Computed values

Formula  Symmetry  Method  SOC-induced band gap narrowing (HSE06) [eV]
Bi2SbSe3  P-3m1  HSE06 with spin-orbit coupling  0.00
tetragonal MgSnBi₂  I4̄2d, no. 122  HSE06 with spin-orbit coupling  0.00
monoclinic Zn₂Be₈PoTe₉  Pm, no. 6  HSE06 with spin-orbit coupling  0.58
CsPt2Ga  I-42d  HSE06 with spin-orbit coupling  0.00